Calculated properties

According to GGA-PBEsol, MgRuSn<sub>4</sub> (#140) has a density of 7.81 g/cm³, an energy relative to the most stable decomposition products of -54 meV/atom and a DOS at the Fermi level of 0.25 per eV per atom.
At the r²SCAN level, SrCa<sub>3</sub>Ni (#2) shows a density of 2.44 g/cm³, an energy relative to the most stable decomposition products of 44 meV/atom, a crystal binding energy relative to isolated atoms of 2.55 eV per atom and a DOS at the Fermi level of 0.77 per eV per atom.
According to r2SCAN+rVV10, LaNiI (#164) has a density of 6.12 g/cm³, an energy relative to the most stable decomposition products of 31 meV/atom and a crystal binding energy relative to isolated atoms of 4.49 eV per atom.
At the r²SCAN level, Ca<sub>3</sub>Ga<sub>2</sub>Ge<sub>4</sub>O<sub>14</sub> (#5) shows a density of 4.57 g/cm³, an energy relative to the most stable decomposition products of 31 meV/atom and a crystal binding energy relative to isolated atoms of 5.28 eV per atom.
At the r²SCAN level, LuZn<sub>3</sub>N<sub>3</sub> (#194) shows a density of 8.15 g/cm³, an energy relative to the most stable decomposition products of -33 meV/atom and a crystal binding energy relative to isolated atoms of 3.92 eV per atom.
At the r²SCAN level, AuSbF<sub>6</sub> (#2) shows a density of 5.48 g/cm³, an energy relative to the most stable decomposition products of 50 meV/atom and a crystal binding energy relative to isolated atoms of 3.37 eV per atom.
At the r2SCAN+rVV10 level, Pt2In3 (P-3m1) shows a density of 12.29 g/cm³, an energy relative to the most stable decomposition products of 0 meV/atom, a crystal binding energy relative to isolated atoms of 4.63 eV per atom and a DOS at the Fermi level of 0.21 per eV per atom.
According to r²SCAN, Mg<sub>2</sub>ZrO<sub>4</sub> (#12) has a density of 3.75 g/cm³, an energy relative to the most stable decomposition products of 97 meV/atom and a crystal binding energy relative to isolated atoms of 6.13 eV per atom.
As measured, AgGaSe2 (I-42d) has a density of 5.84 g/cm³ (chalcopyrite, X-ray) and a cohesive energy of 3.651 eV per atom (mass spectrometry). At the r2SCAN+rVV10 level, chalcopyrite AgGaSe<sub>2</sub> (#122) shows a density of 5.69 g/cm³, an energy relative to the most stable decomposition products of -28 meV/atom and a crystal binding energy relative to isolated atoms of 3.42 eV per atom.
According to r²SCAN, Sr<sub>4</sub>SnN<sub>4</sub> (#14) has a density of 4.96 g/cm³, an energy relative to the most stable decomposition products of 25 meV/atom and a crystal binding energy relative to isolated atoms of 3.99 eV per atom.
According to r²SCAN, Mn<sub>12</sub>Os<sub>17</sub> (#217) has a density of 16.67 g/cm³, an energy relative to the most stable decomposition products of 184 meV/atom, a crystal binding energy relative to isolated atoms of 6.00 eV per atom and a DOS at the Fermi level of 0.77 per eV per atom.
According to r2SCAN+rVV10, Mg3CdS4 (Pm-3m) has a density of 3.57 g/cm³ and a crystal binding energy relative to isolated atoms of 3.81 eV per atom.